DFT results

orthorhombic CuScO₅As (No. 62); r2SCAN+U; volume 12.4 Å³/atom